Calculated properties

| formula | symmetry | case | theory | remark | density of states within about 0.2 eV of the Fermi level [states/eV per atom] |
|---|---|---|---|---|---|
| cubic HfW | Pm3̄m | (110) face, 14.0 Å film | LDA | - | 1.413 |
| rhombohedral InSbTe₃ | R3m | 2D form, 3 layers | PBE+D3 | doubtful | 0.145 |